Calculated properties

According to HSE06 on r²SCAN geometries, a Zn atom (bonded to 4 O; 3.97 Å from the defect) at an O vacancy (charge 0; the missing O was bonded to 4 Zn; nearest metals Zn at 1.7 Å, Zn at 1.7 Å, Zn at 1.8 Å, Zn at 2.4 Å and Zn at 3.2 Å) in amorphous InZnO_x (In/Zn = 1/5) (remark: such values missed their lab check; a learned potential made the glass) has an electric quadrupole interaction constant C_Q(⁶⁷Zn) of 18.2 MHz.